| compound | symmetry | case | theory | surface energy [J/m²] |
|---|---|---|---|---|
| CaIrGe | P4/nmm | (001) surface | DFT (r2SCAN) | 0.50 |